Crystal; Space group; System; Functional; Remark; Result
orthorhombic Ga4SnSb2Te; Fmm2; biaxial ε_∥ = +1.6%, (001) plane; r2SCAN; -; "maximum distance from Sn to its first-shell neighbors 2.623 Å; strain along the (001) plane normal -1.373 %"
tetragonal Ni6IrPt; P4/mmm; -; SevenNet-l3i5 (machine-learned potential); -; "elastic tensor component C44 113.0 GPa; ν_H 0.351; polycrystalline longitudinal sound velocity 5.261 km s⁻¹; transverse elastic wave velocity in the polycrystal 2.523 km s⁻¹; Debye temperature from elastic constants 370.3 K"
RbKCdO2; I4mm; +1.5% biaxial strain in the (001) plane; r²SCANh; -; theoretical band-gap energy 2.77 eV
triclinic Ti2Co3NiSiGe3; P1; uniaxial strain ε = -2% along [100]; r2SCAN; -; theoretical band-gap energy 0.00 eV
orthorhombic MnB4; Pnnm; biaxial ε_∥ = +3%, (100) plane; PBEsol; -; net magnetic moment μ 0.12 μB per atom
Cu6BiSbSe8; Amm2; +3.6% biaxial strain in the (001) plane; PBEsol+DMFT; doubtful: differences from other cells or methods may come from unequal k-meshes, smearings or other settings; "largest screened d-shell local moment in the paramagnetic phase 0.014 μ_B; largest instantaneous d-shell moment m_inst 0.348 μ_B; m*/m_band 1.001"
tetragonal Sr2Ag2MnO2Se2; I4/mmm; -; r2SCAN; -; "density ρ 6.273 g/cm^3; ⟨d_NN⟩ 2.523 Å; a-axis lattice constant 4.143 Å; c 19.61 Å; average Mn-site bond length (4 nearest neighbors) 2.072 Å"
rhombohedral Bi6O8Se; R-3; at the lattice parameters of Bi6O8S; GW (G₀W₀@HSE06); -; "theoretical minimum direct energy gap 3.195 eV; median ħω of optical transitions 6.174 eV"